First-principles data

- the gas-phase ion-pair formation e⁻ + MnCl(CO)3 → Mn(CO)3⁺ + Cl⁻ + e⁻: r2SCAN-D4//ωB97X-D3(BJ) (remark: not checked against measurements) thermochemical threshold energy at 0 K 8.09 eV
- the gas-phase ion-pair formation e⁻ + SF2Br → SFBr⁺ + F⁻ + e⁻: r2SCAN-D4//ωB97X-D3(BJ) (remark: not checked against measurements) thermochemical threshold energy at 0 K 8.44 eV
- the gas-phase ion-pair formation e⁻ + ScCl2(OEt) → ScCl2⁻ + OEt⁺ (rearranged) + e⁻: CCSD(T)//ωB97X-D3(BJ) (remark: not checked against measurements; spin-contaminated) thermochemical threshold energy at 0 K 10.08 eV
- IrFCl + Cl⁻ channel of DEA to gaseous IrFCl<sub>2</sub>: CCSD(T)//ωB97X-D3(BJ) (remark: not checked against measurements) thermochemical threshold energy at 0 K -1.09 eV
- dissociative ionization of gas-phase GaFCl<sub>2</sub> by electron impact to give GaFCl⁺ + Cl + 2e⁻: CCSD(T)//ωB97X-D3(BJ) (remark: not checked against measurements) thermochemical threshold energy at 0 K 12.78 eV
- reaction MoH<sub>2</sub>F<sub>2</sub>(g) + e⁻ → MoH<sub>2</sub>F⁻(g) + F(g): r2SCAN-D4//ωB97X-D3(BJ) (remark: not checked against measurements; a ground state's spin is unsure) thermochemical threshold energy at 0 K 4.08 eV
- polar dissociation of an isolated B(SiH<sub>3</sub>)<sub>2</sub> molecule to B(SiH<sub>3</sub>)⁺ and SiH<sub>3</sub>⁻ by electron impact: B2GP-PLYP-D3(BJ)//ωB97X-D3(BJ) (remark: not checked against measurements) thermochemical threshold energy at 0 K 10.19 eV
- gas-phase ion-pair formation e⁻ + Si(vinyl)Cl2 → Si(vinyl)Cl⁺ + Cl⁻ + e⁻: PBE0-D3(BJ)//ωB97X-D3(BJ) (remark: not checked against measurements) thermochemical threshold energy at 0 K 8.23 eV
- Ge(NH<sub>2</sub>)<sub>3</sub> + H⁻ channel of DEA to gaseous GeH(NH<sub>2</sub>)<sub>3</sub>: ωB97M-V//ωB97X-D3(BJ) (remark: not checked against measurements) thermochemical threshold energy at 0 K 2.65 eV
- gas-phase dissociative electron attachment e⁻ + CoCl2(OMe2) → CoCl(OMe2) + Cl⁻: B2GP-PLYP-D3(BJ)//ωB97X-D3(BJ) (remark: not checked against measurements; spin-contaminated) thermochemical threshold energy at 0 K 0.16 eV
- gas-phase dissociative electron attachment e⁻ + BH(OMe)2 → BH(OMe)⁻ + OCH3: r2SCAN-D4//ωB97X-D3(BJ) (remark: not checked against measurements) thermochemical threshold energy at 0 K 5.53 eV
- gas-phase ion-pair formation e⁻ + MoO(Me-amd) → MoO⁺ + Me-amd⁻ + e⁻, Me-amd: N,N'-dimethylacetamidinato: ωB97M-V//ωB97X-D3(BJ) (remark: not checked against measurements; a ground state's spin is unsure) thermochemical threshold energy at 0 K 10.45 eV